Simulation summary

Mg₂Zn₄S₃Te₃ (space group Cm, no. 8), Au dopant on a Zn site (next to 1 S and 3 Te), 1 out of 12 | PET-MAD-S 1.6 (machine-learned potential) | substitution energy 1.67 eV
In₂GaAlAs₃P (space group Cm, no. 8), (010) surface plane, 6.2-Å-thick slab | GGA-PBEsol | mean distance to the nearest neighbour 2.452 Å | distance between the film's outermost nuclei 4.715 Å | shortest distance between two atoms 2.320 Å
RuBr₃ (space group P6₃/mcm, no. 193), S dopant on a Br site, 1 out of 18 | PBE+D3(BJ) | lattice constant a 6.381 Å | lattice constant c 5.832 Å | mean distance from the doped site to its 2 nearest neighbours 2.205 Å | change in volume per atom -0.927 %
CrReO4 (space group P-43m), Bi substituting for Cr, 1 in 8 | GGA-PBEsol | lattice constant a 4.366 Å | mean distance from the doped site to its 4 nearest neighbours 2.381 Å | change in volume per atom 3.269 %
SnZnSe₂ (space group R3m, no. 160), two-dimensional structure, 4 ML | r²SCAN+D3(BJ) (remark: doubtful: so small a gap may close between the k-points) | computed band gap 0.04 eV
C15 TaV2 (space group Fd-3m) | BLYP | density of states within about 0.4 eV of the Fermi level 1.021 states/eV per atom
MgZn4SSe4 (space group R3m) | GGA-PBE | volume 23.4 Å³/atom
Sr₂HfRuO₆ (space group I4/m, no. 87) | GGA-PBEsol | largest spin moment on one atom 1.381 μB
Al₂S₃ (space group R3̄c, no. 167), neutral Al vacancy, 40-site supercell | r²SCAN+D4 | computed widest gap near the Fermi level 2.747 eV | computed gap between filled and empty levels 0.000 eV; vs measured: undoped Al2S3 (wurtzite): band gap = 4.1 eV (298 K)
Al₃InO₆ (space group R3, no. 146) | PBEsol+D3 | mean electron effective mass 0.36 m_e
In2GaP2Bi (space group P3m1) | GGA-PBEsol | density of states within about 0.4 eV of the Fermi level 0.066 states/eV per atom
Mg3ZnO4, (100) film, about 8 Å thick, with Sn for the outermost Mg | GGA-PBE | mean distance to the nearest neighbour 2.080 Å | height between the outermost atoms 8.559 Å | distance from a replaced site to the nearest atom of the rest of the film 2.196 Å